Computed values

[DFT (PBEsol)] Al2PN, two-dimensional crystal (remark: doubtful: the cell and its end members may not have kept one structure): mixing enthalpy ΔH_mix with respect to AlN and AlP in the same 2D structure = 177.2 meV per atom